- ordered Mg0.5Hg0.5S [Cm]: r2SCAN Mg–S nearest-neighbor distance 2.44 Å, Hg–S nearest-neighbor distance 2.56 Å
- K3YAs2S8 [C2/c]: r²SCAN+rVV10 mean atomic volume 27 Å3/atom
- GaPSe4 [P222]: r²SCAN+rVV10 electron m* (∥ b) 1.1 m_0, electron effective mass along a 1.2 m_0, electron effective mass m_e* along the c direction 2.7 m_0
- Ca2YZn3 [P4/mmm]: r2SCAN Y–Zn nearest-neighbor distance 3.07 Å, Ca–Zn nearest-neighbor distance 3.15 Å
- Ca2IrPt3Al4 [P-4m2]: r2SCAN hyperbolic bandwidth 0.00 eV, mean imaginary dielectric constant ε₂ due to interband transitions at wavelengths of 800 to 2500 nm 45
- TiTaWRu [P4mm]: r2SCAN L* value 80, CIE 1976 a* coordinate 1, CIE b* 3, CIELAB chroma C* 3
- Cr8ZnAl3 [P4/mmm]: r2SCAN C11 231 GPa, C12 64.1 GPa, C13 55.9 GPa, C33 192 GPa, C44 137 GPa, C66 140 GPa
- LaGe3 [Cmcm]: r2SCAN number of 5d electrons per lanthanum atom in filled states 2.2, La 5d-band center vs. E_F (occupied states) -2.43 eV, number of 4f electrons per lanthanum atom in filled states 0.2, La 4f-band center vs. E_F (occupied states) -1.58 eV, number of 4s electrons per germanium atom in filled states 1.4, Ge 4s-band center vs. E_F (occupied states) -8.09 eV
- In3AsTeSe2 [Cm]: r²SCAN+rVV10 first-order pressure coefficient of the electronic gap 76.3 meV/GPa, theoretical band-gap deformation potential dE_g/d ln V -2.40 eV, bulk modulus −V(∂P/∂V) 31.4 GPa
- Cs4CrS4 [P42/nmc]: HSE06 theoretical minimum direct energy gap 2.58 eV
- CaIr4In2Sn4 [I-42m]: r2SCAN mean atomic volume 22 Å3/atom
- LaNiRhSnP [P4/nmm], 119Sn Mössbauer spectrum: r2SCAN Sn Mössbauer shift δ (w.r.t. CaSnO3 or SnO2) 1.63 mm/s, ΔE_Q(Sn) 0.93 mm/s, Sn-site V_zz -11.3 ×10²¹ V/m², tin electric field gradient (EFG) asymmetry parameter 0.00
- CeIrAlH2 [P63/mmc], 193Ir Mössbauer spectroscopy: r2SCAN isomer shift at Ir nuclei with respect to a metallic Ir absorber 0.84 mm/s
- Sc2Ti3Co2 [C2/m]: r2SCAN ω_p 1.82 eV, √⟨v_F²⟩ 1.59 ×10⁵ m/s, ρ_0λ product 25.0 ×10⁻¹⁶ Ω m², minimum plasma energy ħω_p 1.38 eV, maximum Drude plasma frequency 2.14 eV, best-axis ρλ 18.5 ×10⁻¹⁶ Ω m²
- Ni2RuZnN [P4/mmm]: r2SCAN σ_abs/V for a small spherical nanoparticle in water at λ = 400–700 nm 18 μm²/μm³, σ_abs/V for a small spherical nanoparticle in water at λ = 700–1350 nm 5.6 μm²/μm³
- CsZn4(BO3)3 [P2/c]: r2SCAN number of 5p electrons per cesium atom in filled states 6.0, centroid of the occupied Cs 5p PDOS (E_VBM = 0) -6.46 eV, number of 3d electrons per zinc atom in filled states 9.9, centroid of the occupied Zn 3d PDOS (E_VBM = 0) -4.44 eV, number of 2p electrons per boron atom in filled states 1.0, centroid of the occupied B 2p PDOS (E_VBM = 0) -4.79 eV
- C10H9NO4 [P-1]: r²SCAN+rVV10 convex hull distance ΔE_hull 336 meV per atom, cohesive energy 5.00 eV per atom, density 1.57 g cm⁻³
- VCr2Si [Ama2]: r2SCAN formation energy from the elements -0.3 eV per atom
- La8FeGa2 [C2/m]: r2SCAN mean Bader effective charge Q_B of La 0.64 e, mean Bader effective charge Q_B of Fe -1.61 e, mean Bader effective charge Q_B of Ga -1.77 e
- Cs2LiInSb2 [Ibam]: r²SCAN+rVV10 electron density-of-states effective mass 0.62 m_0, conduction-band effective DOS at 300 K 1.2e+19 per cm³, splitting between the lowest and second-lowest conduction bands 0.68 eV, effective hole mass 0.62 m_0, DOS effective mass m*_DOS (holes) 0.75 m_0, N_v at 300 K 1.6e+19 per cm³
- YScSn2 [Pmc21]: r2SCAN (remark: metallic, and in good metals electrons carry most of the heat) K/μ 1.79, longitudinal speed of sound 4.58 km s⁻¹, speed of sound (transverse waves) 2.59 km s⁻¹, Debye sound velocity v_D 2.89 km s⁻¹, Debye characteristic temperature 291 K, amorphous limit of the lattice thermal conductivity 0.62 W/m·K
- Co3Sb4O6F6 [R3]: HSE06 theoretical band gap 3.7 eV
- La3Ir3Si2 [Pnma]: r2SCAN Ir–Si nearest-neighbor distance 2.40 Å, La–Ir nearest-neighbor distance 2.82 Å
- ZrNiIn2 [Cmcm]: r2SCAN real part of the dielectric function at 633 nm 2.1, optical dielectric constant (imaginary part, 633 nm) 20
- ZrNbO4F [P2221]: r2SCAN formation energy from the elements -3.3 eV per atom
- TaVMn [Imma]: r2SCAN theoretical band gap with SOC 0.00 eV
- Rb3KMg2Sn2 [Pm]: r2SCAN number of 4p electrons per rubidium atom in filled states 6.0, centroid of the occupied Rb 4p PDOS (E_VBM = 0) -12.49 eV, number of 3p electrons per potassium atom in filled states 6.0, centroid of the occupied K 3p PDOS (E_VBM = 0) -15.38 eV, number of 5s electrons per tin atom in filled states 1.7, centroid of the occupied Sn 5s PDOS (E_VBM = 0) -6.43 eV
- MgMn2O(PO4)2 [Pnma]: r²SCAN+U mean atomic volume 11 Å3/atom
- ordered HgSe0.5S0.5 [P3m1]: r²SCAN+rVV10 shear modulus of elasticity 12.3 GPa, Young's modulus E 34.4 GPa, Poisson's coefficient ν 0.40, density 7.79 g cm⁻³, bulk modulus −V(∂P/∂V) 56.5 GPa, Ranganathan–Ostoja-Starzewski anisotropy index 0.48
- LaNiRu2Ga4 [R-3m]: r2SCAN shear modulus of elasticity 54.7 GPa, Young's modulus E 143 GPa, Poisson's coefficient ν 0.31, density 8.33 g cm⁻³, bulk modulus −V(∂P/∂V) 120 GPa, Ranganathan–Ostoja-Starzewski anisotropy index 0.92
- C14H38N4NiO10 [P-1]: r²SCAN+rVV10 shifted to the HSE06 gap direct absorption onset at α = 1 μm⁻¹ 5.27 eV, theoretical absorption threshold measured from the band-gap energy 2.47 eV, direct absorption onset at α = 10 μm⁻¹ 5.90 eV, 589 nm absorption coefficient due to k-conserving transitions 0.00 per μm, photovoltaic efficiency limit of a 0.5 μm film from direct optical transitions 0.4 %
- ScMg2Sn [P4/mmm]: r2SCAN Mg quadrupolar coupling magnitude 5.28 MHz, highest Mg NQR frequency 1.47 MHz, Sn-site V_zz 12.9 ×10²¹ V/m², tin electric field gradient (EFG) asymmetry parameter 0.00